the reaction SiF4* → SiF3* + F* on Si-terminated MnP-type RhSi(011) (axes b < a < c) precovered with 15.2 Si per nm², 1.58 nm² cell by RPBE//rev-vdW-DF2 (remark: the reactant is unbound in this method, so this means little) -> E_TS − E_IS, with the adsorbed reactant as initial state 1.00 eV
amorphous In2O3, In atom (bonded to 5 O at 2.07 to 2.37 Å), defect-free, quenched sample 5 by r2SCAN meta-GGA (remark: such values missed their lab check, which had only other elements; a learned potential made the glass) -> indium-115 quadrupolar coupling C_Q -203 MHz, electric field gradient asymmetry parameter 0.38
splitting of the Ge-Ge bond by aqueous F⁻ in the GeH2(GeH3)-GeH3 cluster representing germanium, no extra explicit waters, [etchant] = 1 mol/L, direct path with no adduct formed by PBE0-D3(BJ)/SMD//B3LYP-D4 (remark: this method missed its lab check; with so few waters the separated reactants lie too high, so the etchant seems too reactive) -> complexation free energy at 25 °C (reactant complex minus separated reactants) 17.2 kJ mol⁻¹, free energy of the product complex with respect to the isolated reactants at 25 °C 60.6 kJ mol⁻¹
polar orthorhombic (Pca21) ZrO2, clamped to the polar phase's (011) plane at -2% biaxial strain, in its own lowest orientation by HSE06 on r2SCAN+rVV10 geometries (remark: not checked against measurements) -> energy relative to the polar orthorhombic Pca2_1 film 0.0 meV per formula unit
bare Si0.5Ge0.5(001)-2×1 surface, epitaxially strained to silicon (−2.0%), reaction PH3(g) → PH2* + H* (dissociative adsorption; PH2 goes to the Si atom and H to the Ge atom) at the two atoms of one dimer (bare Si and bare Ge), cell cross-section 2.36 nm² parallel to the surface by r2SCAN+rVV10 (remark: not checked against measurements; one random arrangement of the alloy) -> reactant adsorption energy (negative if bound) -1.27 eV, energy of reaction, from isolated reactants to product -1.85 eV
V_Si near the Si2N2O/Si(001) interface, in Si, d = 9.0 Å from interface 2, site CN = 4 (Si), E_F − E_V(Si) = 0, referenced to Si by HSE06 hybrid DFT (remark: one site in one model; a nearby site is lower; a lower state of another sort isn't counted; not checked against measurements) -> formation energy (q = +1) 3.99 eV
iridium in Fm-3m, #225, kink in the close-packed A ledge with a square microfacet on the (111) surface plane, 11-fold coordinated Ir site (neighbors within 3.25 Å) on vicinal (659) with 8.9 Å wide terraces and a kink–kink distance of 9.5 Å, no reconstruction by DFT (PBEsol) -> outward displacement from the bulk position normal to the vicinal surface 0.07 angstrom, average relative bond-length change Δd/d_bulk -0.2 %, ε_d − E_F (occupied states only) -3.61 eV
MoF6* → MoF5* + F* on Si-terminated Mo3Si(110) with 14.8 F nm⁻² preadsorbed, 1.35 nm² of surface per periodic cell by r2SCAN+rVV10//rev-vdW-DF2 (remark: the same calculation in rev-vdW-DF2 missed its lab check on clean surfaces' barriers; the layer has a lower arrangement that the search missed; the saddle has no imaginary mode on a rigid slab; the surface itself rearranges; the layer rearranges into a higher form than its reference, and a lower one may exist; may include a further rebuilding of the surface; any barrier to entering the layer is left out) -> energy of the activated complex relative to the reactant in the gas phase -0.68 eV
Si_Ge point defect in unsupported puckered 2D GeS by dielectric-dependent range-separated hybrid r2SCAN (remark: such values missed their lab check) -> donor level (+/0) above E_v 0.72 eV, donor level (+/0) below E_c 2.74 eV, vacuum-referenced (+1/0) charge transition level -5.42 eV
scandium trialuminide in Pm-3m, #221, randomly distributed substitutional In on Al sites, 5.8 defects per 100 lattice sites, i.e. 8% of the Al sublattice by r2SCAN on PBEsol geometries -> approximate percentage of the projected density of states at E_F on Sc atoms 68 %, approximate percentage of the projected density of states at E_F on Al atoms 24 %, approximate percentage of the projected density of states at E_F on In atoms 9 %
amorphous In-Ga-O with In:Ga = 1:5, O atom (neighbours Ga at 1.80 Å (which has 4 O), Ga at 1.84 Å (3 O); 3.26 Å from the defect) at an O vacancy holding one H (charge -1; as H on metal; the missing O was bonded to 1 In and 2 Ga; nearest metals Ga at 1.8 Å, In at 2.1 Å, Ga at 2.1 Å, Ga at 3.4 Å and Ga at 3.6 Å) by LAK on r2SCAN geometries (remark: such values missed their lab check; a learned potential made the glass; metals trap two of the electrons, and in HSE06 such forms are almost never as stable as charge +1) -> oxygen-17 quadrupolar coupling C_Q 3.99 MHz, electric field gradient asymmetry parameter 0.73
BaZrO3 in Pm-3m, cubic perovskite structure, in tension along [111], other stresses relaxed by r2SCAN meta-GGA (remark: past the first instability in r2SCAN) -> transverse strain perpendicular to the loading direction and to [1-10] at 52.5% tensile strain -7.1 %, transverse strain perpendicular to the loading direction and to [1-10] at 55% tensile strain -7.3 %, transverse strain perpendicular to the loading direction and to [1-10] at 57.5% tensile strain -7.4 %
supported Nb_3 cluster on NH2- and NH-covered β-Si3N4(10-10) (4.5 and 4.5 per nm², respectively), lowest total energy among the structures sampled, no cluster-surface reaction by r2SCAN+rVV10 (remark: this method missed its lab check; may include a change of the surface itself; rests on an intact structure that is metastable against reacting with the surface; the flat form isn't level) -> adatom detachment energy (one atom, final state an isolated adatom) 3.02 eV
Sc-O bond breaking by acid hydrolysis (H3O⁺, aqueous) in the ScCl2(H2O)-OSc(OH)2(H2O) cluster model of Sc2O3, 3 extra explicit H2O, [etchant] = 1 M, hydrolysis pathway by ωB97M-V/SMD//B3LYP-D4 (remark: this method missed its lab check; the metal has fewer neighbors than in many solids, so may react far more easily than its film; the metal may hold too few waters; ωB97M-V's barriers on metals are below measured ones; forms with a further bridge, which can be much lower, were left out) -> Gibbs free energy of activation ΔG‡ at 25 °C for the greatest climb from the reactants or any previously reached minimum 59.2 kJ mol⁻¹, log10 of the Eyring rate constant per bond (s⁻¹) at 25 °C and 1 M etchant 2.4
Janus monolayer SnSiS2 of SnS type with Si–S in the top sublayer and Sn–S in the bottom sublayer, homogeneous switching at fixed cell by r2SCAN+rVV10 (remark: not checked against measurements; the gap closes away from the polar form, so it's sensitive to the k-mesh) -> ferroelectric switching barrier 821.62 meV per 4-atom cell
GaN(0001), with three Cl for every four top Ga atoms, top Ga atom (originally bonded to 3 N and 2 Cl) carrying 2 HCOO (the surface has 2 Cl fewer), 1.05 nm² cell by r2SCAN+rVV10 (remark: a state may be metastable; the polar slab has an unscreened field) -> atomic charge of Ga from Bader analysis 1.83 e, total ligand charge by Bader partitioning -1.34 e, outward relaxation of the Ga atom 2.92 angstrom, minimum Ga-surface bond length 2.19 angstrom, CN of Ga to the surface (remaining bonds, excluding ligands) 1
monoclinic gallium oxide, Tc-on-Ga substitution, charge +1, spin 3/2, on the Ga site with 6 O at a mean 2.00 Å, about Cs symmetry, nucleus: O with 2 Ga at 1.86 to 1.99 Å and 1 Tc at 1.97 Å, 1.97 Å from the atom with the most spin, mean of 2 alike by HSE06 hybrid DFT -> ¹⁷O Fermi contact term -1.84 MHz, ¹⁷O dipolar hyperfine coupling T (A∥ = a_iso + 2T) -3.45 MHz, oxygen-17 quadrupole coupling constant (QCC) 4.98 MHz, asymmetry parameter η 0.41, atomic spin population (Voronoi partitioning) 0.104 electrons, PAW-sphere s spin population of the atom 0.001 electrons
unsupported 6-cation-layer Hf0.5Zr0.5O2 (010) slab cleaved from the centrosymmetric orthorhombic Pbcn phase, 2 H2O adsorbed on each side of the slab per 26 Å² cell, Hf and Zr on alternating planes, indexed to a 4.9 × 5.7 × 5.2 Å bulk cell by LDA on r2SCAN+rVV10 geometries (remark: the same calculation in r2SCAN+rVV10 missed its lab check; the bare film is only metastable; it may have no barrier to the lower form; only metastable) -> binding energy per adsorbed H2O relative to the pristine film (negative for favorable binding) -1.596 eV
cubic yttrium oxide in Ia-3, #206, O interstitial, net magnetization 0 μB (q = +2), 1 μB (q = +1) by HISS (remark: the host also self-traps holes; such values missed their lab check) -> E_abs for hole photoemission to the valence band from q = +2 (vertical) 5.92 eV
zinc-blende GaP in F-43m, Tc on Ga's site, charge -1, spin 1/2, about C3v symmetry, nucleus: P with 1 Tc at 2.29 Å and 3 Ga at 2.34 to 2.37 Å, 2.29 Å from the atom with the most spin, mean of 3 alike by HSE06 hybrid DFT (remark: the isotropic part lacks core polarization) -> isotropic hfcc a(³¹P) -42.1 MHz, anisotropic part of the ³¹P hyperfine tensor, (A∥ − a_iso)/2 1.38 MHz
corundum (alumina), Mn-on-Al substitution, charge +1, spin 3/2, about C3 symmetry, nucleus: O with 3 Al at 1.88 to 2.02 Å and 1 Mn at 1.92 Å, 1.92 Å from the atom with the most spin, mean of 3 alike by HSE06 hybrid DFT -> ¹⁷O principal hyperfine coupling constant (smallest in magnitude) -1.44 MHz, oxygen-17 hyperfine interaction tensor eigenvalue with the middle absolute value -3.33 MHz, oxygen-17 hyperfine interaction tensor eigenvalue farthest from zero 5.64 MHz, core spin-polarisation contribution to A_iso(¹⁷O) -1.10 MHz
ferroelectric orthorhombic hafnium oxide, In-on-Hf substitution, net magnetization 1 μB (q = -2), 0 μB (q = -3) by HISS (remark: one charge is never the lowest (negative U); the same atoms are lower as another defect; such values missed their lab check) -> FWHM at 0 K of the luminescence from hole capture by a centre of charge -3 0.52 eV
N2H4 adsorbed on I-precovered Mo(110) with 5.3 I atoms per nm², 1.12 nm² of surface per periodic cell by r2SCAN+rVV10//rev-vdW-DF2 (remark: the same calculation in rev-vdW-DF2 missed its lab check on clean surfaces) -> surface binding energy of the adsorbate, E_b (negative if bound) -1.44 eV, adsorption energy difference from the bare surface (positive if weaker) 0.44 eV
CH3CH2I(a) → CH3CHI(a) + H(a) on Ru(0001) precovered with 1.3 1,5-COD/nm², 1.59 nm² cell, cod: 1,5-cyclooctadiene by harmonic transition-state theory on RPBE//rev-vdW-DF2 (remark: a lower path, on which other bonds change too, may exist; any barrier to entering the layer is left out; may be too fast, as any rise to the separated fragments isn't counted; a reactant or product has no intact minimum; further bonds break past the saddle) -> log₁₀ of the reaction probability per gas-surface collision at 300 °C, without blocking by the layer -9.8
amorphous In-Ga-O with In:Ga = 1:1, In atom (neighbours O at 2.05, 2.05, 2.05 and 2.07 Å; nearest metal Ga at 3.16 Å; 4.93 Å from the defect) at an O vacancy with one H 3.1 Å away (charge 0; as H on metal; the missing O was bonded to 1 In and 2 Ga; the metals nearest to the vacant site are Ga at 1.9 Å, Ga at 2.2 Å, In at 2.2 Å, Ga at 2.6 Å and Ga at 3.5 Å) by LAK on r2SCAN geometries (remark: not checked against measurements; a learned potential made the glass; it may ionize in a larger cell; the isotropic part lacks core polarization; this form is never the stable one in HSE06) -> isotropic part of the ¹¹⁵In hyperfine tensor 66.5 MHz, ¹¹⁵In A-tensor principal value (smallest by absolute value) 65.9 MHz, second-strongest principal hyperfine coupling to the indium-115 nucleus 66.1 MHz, ¹¹⁵In hyperfine interaction along the principal axis of strongest coupling 67.4 MHz
the product complex of the gas-phase ligand exchange RuF5 + BCl3 → RuClF4 + BCl2F, quartet by ωB97X-D3(BJ) -> r(Ru–F) of the scissile bond 2.24 angstrom, Mayer bond order of the Ru–F bond broken in the reaction 0.20, r(B–Cl) of the scissile bond 3.08 angstrom, Mayer bond order of the B–Cl bond broken in the reaction 0.05, separation of the ruthenium and chlorine atoms between which the reaction forms a bond 2.23 angstrom, ruthenium-chlorine bond order from Mayer analysis for the bond that the reaction forms 1.08
gaseous Co(CF3)(CO)3⁺, doublet, cation of: tricarbonyl(trifluoromethyl)cobalt by ωB97X-D3(BJ) -> center-to-ligand d_min(Co–C) 1.908 angstrom, largest Co–C separation between centre and ligand 1.982 angstrom, narrowest C–Co–C angle 84 °, ∠(C–Co–C)_max 178 °
IGZO in P2/m, #10, complex formed by a Sn-on-Ga substitution and a Ga vacancy, ordered cation arrangement, net magnetization 2 μB (q = 0), 1 μB (q = -1) by HISS (remark: one charge is never the lowest (negative U); the spin is unsure; such values missed their lab check) -> Franck–Condon relaxation energy in charge state 0 after a vertical transition from charge state -1 1.18 eV, Huang–Rhys factor on the q = 0 potential energy surface, starting from the q = -1 structure 41, 1D effective phonon energy ħΩ, charge 0, 0/-1 CCD 25 meV, Franck–Condon relaxation energy in charge state -1 after a vertical transition from charge state 0 1.44 eV, Huang–Rhys factor on the q = -1 potential energy surface, starting from the q = 0 structure 44, 1D effective phonon energy ħΩ, charge -1, 0/-1 CCD 30 meV
formation of SiH2Cl* and H* from SiH3Cl* on the Co/Si-terminated CoSi(100) slab with Cl preadsorbed at an areal density of 8.5 nm⁻², 1.17 nm² of surface per periodic cell by optB88-vdW//rev-vdW-DF2 (remark: not checked against measurements; the surface itself rearranges; an adsorbed state may be short-lived; the layer rearranges into a higher form than its reference, and a lower one may exist) -> surface reaction energy ΔE, each adsorbate in its own cell 0.79 eV
cubic boron arsenide, Ti-on-B substitution, lowest-energy structure taken separately for each charge by DD-r2SCAN (remark: not checked against measurements) -> donor level (+/0) above E_v 0.55 eV, pressure coefficient of the (+1/0) transition level relative to the valence band maximum 39 meV/GPa, pressure coefficient of E_C − ε(+1/0) -46 meV/GPa
otherwise adsorbate-free Ge(001)-(2×1), reaction Ga(CH3)2* → GaCH3* + CH3* (decomposition of an adsorbed fragment; the group's CH3 moves to a surface Ge atom that is three or more bonds from its site, and its Ga atom bonds to a surface Ge atom that is bonded to its site) at neighbouring atoms of two dimers in one row (Ge-Ga(CH3)2 and Ge-CH3), cell cross-section 2.56 nm² parallel to the surface by transition-state theory on r2SCAN+rVV10 (remark: this method missed its lab check on barriers; a lower path may exist; the surface rearranged as it relaxed) -> log10 k (k in s⁻¹) at 300 °C 6.2, log10 k (k in s⁻¹) at 400 °C 7.0, log10 k (k in s⁻¹) at 500 °C 7.6
amorphous In-Zn-O with In:Zn = 1:2, O atom (bonded to 3 In and 1 Zn; 2.82 Å from the defect) at interstitial H (charge +1; as a hydroxyl; nearest metals Zn at 2.3 Å, Zn at 2.4 Å, In at 2.5 Å, Zn at 2.5 Å and Zn at 2.6 Å) by r2SCAN meta-GGA (remark: such values missed their lab check; a learned potential made the glass) -> oxygen-17 quadrupolar coupling C_Q -1.99 MHz, electric field gradient asymmetry parameter 0.69